Simulation summary

Crystal  Space group  Case  Functional  Atomic volume [Å³/atom]
EuInZn3  I4mm  -  HSE06  22.4
InTa7  Fm-3m  -  PBEsol  18.2
Cl4CuNa3  I-42m  -  PBEsol  26.1
CaGa2Te4  Cccm  -  r2SCAN  31.9
La5PdSn2  I4/mmm  -  PET-OMAD-S (machine-learned potential)  28.1
Ge4SSeTe2  R3m  -  PET-MAD-S 1.6 (machine-learned potential)  25.1
211 MAX phase AlCTa2  -  under biaxial strain of -3% in the (11-20) plane  MS-PBEl  13.7
AlAsGaIn2P3  Cm  -  HSE06  23.6